| crystal | space group | case | method | remark | result |
|---|---|---|---|---|---|
| Cu7Al | R-3m | - | DFT-r2SCAN | - | lattice parameter along the a axis 2.587 Å; c-axis lattice parameter 49.27 Å; density ρ 8.234 g/cm3; mean nearest-neighbour distance 2.532 Å; minimum nearest-neighbour distance 2.523 Å |
| ordered GaSe0.75S0.25 | C2/m | Bi replacing S, 1 in every 4 substituted | r2SCAN+D3(BJ) | - | lattice parameter along the a axis 33.41 Å; unit-cell parameter b 3.745 Å; c-axis lattice parameter 6.420 Å; average of the 3 shortest interatomic distances from the doping site 2.731 Å; per-atom volume change ΔV/V0 3.108 % |
| Nb7Mo(100) surface | I4/mmm | film 11.5 angstroms in thickness | DFT-PBEsol | - | computed energy gap 0.0 eV |
| Zr2ZnN(11-20) surface | R-3m | film 9.8 angstroms in thickness | vdW-DF-cx | - | electron work function 2.7 eV |
| Al4P3As | P3m1 | (11-20) surface, 9.7 Å film | DFT-r2SCAN | - | computed energy gap 2.1 eV |
| Na5InS4 | P2_1/m | Sn replacing In, 1 in every 4 substituted | DFT-HSE06 | doubtful: it includes the strain energy of another functional's geometry | substitutional energy 1.6 eV |
| In2GaN3 | R3 | neutral vacancy on the In sublattice (site 1 of 2), 24-atom cell, μi = μi(pure element) | SevenNet-0+D3(BJ) (machine-learned potential) | - | ΔEf 6.1 eV |
| Au2SnSb2 | R-3m | neutral Au vacancy, 35-atom cell | DFT-PBEsol | - | DOS within ~0.4 eV of EF 0.488 states/eV per atom |
| CuInO3(11-20) surface | R3m | film 8.5 angstroms in thickness | r2SCAN+D4 | doubtful: the cells may differ in a second way, such as a distortion that only some of them made, so their differences needn't come from the stated change | surface formation energy 1.2 J m⁻² |
| beta-niobium subcarbide | P-31m | Lu replacing Nb, 1 in every 18 substituted | PET-OMat-S (machine-learned potential) | - | substitutional energy 0.6 eV |
| Sr2Ag4SbAs3 | C222 | - | DFT-PBEsol | - | DOS within ~0.4 eV of EF 0.243 states/eV per atom |
| VMn2Co | Fm-3m | - | MACE-MPA-0 (machine-learned potential) | - | K0 96 GPa |
| Hf4ZrC2N3 | C2/m | (100) surface, 14.0 Å film | DFT-r2SCAN | - | electron work function 3.7 eV |
| K2Pd3Se4 | Fmmm | - | SevenNet-0 (machine-learned potential) | - | mean atomic volume 28 Å³/atom |
| Mg8Bi | I4/mmm | (100) surface, 4.9 Å film | DFT (LDA) | doubtful: it includes the strain energy of another functional's geometry | surface formation energy 0.8 J m⁻² |
| V2IrRh5 | Amm2 | - | r2SCAN+rVV10 | - | DOS within ~0.4 eV of EF 0.652 states/eV per atom |
| Cu2In2SiS6 | Cc | neutral vacancy on the Si sublattice, 44-atom cell, μi = μi(pure element) | PET-MAD-S 1.6+D3(BJ) (machine-learned potential) | - | ΔEf 3.4 eV |
| Zr2NbTi3Ge2Si | Amm2 | - | LAK | doubtful: it includes the strain energy of another functional's geometry | heat of formation -0.7 eV/atom |
| VSnPt2Se8 | C2/m | - | DFT-HSE06 | doubtful: it includes the strain energy of another functional's geometry | heat of formation -0.5 eV/atom |
| Mg2Rh | Cmcm | neutral N interstitial, 36-atom cell, Mg-rich | DFT-r2SCAN | - | ΔEf 0.2 eV |
| Ti4VN4 | I4/m | - | DFT (LDA) | - | DOS within ~0.2 eV of EF 0.483 states/eV per atom |
| LuH2Br | R-3m | - | HSE06+D3 | - | mean atomic volume 15 Å³/atom |
| ScAg2O4 | I4_1/a | - | TM | doubtful: it includes the strain energy of another functional's geometry | heat of formation -1.3 eV/atom |
| Sc5RuPd4 | P4/mmm | neutral Sc on the Ru site, periodic cell with 40 atoms | r2SCAN+D3(BJ) | - | DOS within ~0.4 eV of EF 0.626 states/eV per atom |